Simulation summary

r2SCAN+rVV10 predicts that the (010) facet of BCsO2 (Cmc2_1, No. 36) has a surface energy γ of 0.2 J/m^2.
r²SCAN predicts that the (10-11) surface of Li2Cu3Ge (R-3m) has a surface energy γ of 1.1 J/m^2.